DFT results

| crystal | symmetry | system | method | remark | result |
|---|---|---|---|---|---|
| Cs₂PbBr₄ | C2/m | (100)-oriented surface, 6.2 Å thick film | HISS+SOC | - | ionization energy 5.9 eV |
| VSCl | C2/m | two-dimensional crystal, 1 monolayer | LDA | doubtful | cleavage energy 0.3 J/m² |
| Mg₃Zr | P4/mmm | - | r2SCAN | - | density of states within about 0.4 eV of the Fermi level 0.560 states/eV per atom |
| TaNb2W4Mo | Pmmm | neutral Mo-on-Ta antisite, 32-atom cell | HISS | - | density of states within about 0.4 eV of the Fermi level 0.409 states/eV per atom |
| NaBa₂Ta₃O₉ | P-3m1 | neutral vacant Ta site (Va_Ta) (site 1 of 2), 30-atom simulation cell, with respect to the elemental phases | rev-vdW-DF2 | doubtful: it includes the strain energy of another functional's geometry | formation energy 5.7 eV |
| VNi₂Zn | P4/mmm | (110)-oriented surface, 3.6 Å thick film | HSE06 | - | work function 4.3 eV |
| In₂Ga₄PAs₅ | P3m1 | Pb-on-In substitution (Pb_In) (next to 1 As and 3 P), site fraction 1/8 | PBEsol+D3 | doubtful: the moment doesn't fit the electron count, so bands are partly filled on this k-mesh | net spin moment of the cell 0.511 μB; largest spin moment on one atom 0.091 μB |
| Ag₂HfP₂ | C2/m | - | r2SCAN | - | volume 18 Å³ per atom |
| FeAl₆ | Cmcm | Co-on-Al substitution (Co_Al) (site 3 of 3), site fraction 1/24 | HSE06 | - | substitution energy 0.7 eV |
| U₂N₂Te | I4/mmm | (101)-oriented surface, 3.7 Å thick film | r2SCAN | - | work function 2.4 eV |
| RhAl3S6 | R-3 | (11-20) surface, 6.0 Å film | HISS | - | electron affinity 5.3 eV |
| Sc2Rh5GaB2 | P4/mbm | Al substituting for B, 1 in 8 | r2SCAN | - | lattice constant a 9.294 Å; lattice constant c 3.099 Å; mean distance from the doped site to its 6 nearest neighbours 2.353 Å; change in volume per atom 2.121 % |
| IrBiSe | P2₁/c | (010)-oriented surface, 9.5 Å thick film | PET-MAD-S 1.6 (machine-learned potential) | - | surface energy 1.0 J/m² |
| Cu3Ga3Se2Te4 | C2 | - | PBEsol+D3(BJ) | - | computed gap between filled and empty levels 0.196 eV |
| SmCo2B2 | I4/mmm | (101) surface, 6.6 Å film | PBEsol | - | surface energy 2.5 J/m² |
| Fe₆Al₂B | P-62m | neutral vacant Fe site (Va_Fe) (14-fold site), 27-atom simulation cell, with respect to the elemental phases | HSE06 | doubtful: it includes the strain energy of another functional's geometry | formation energy 1.9 eV |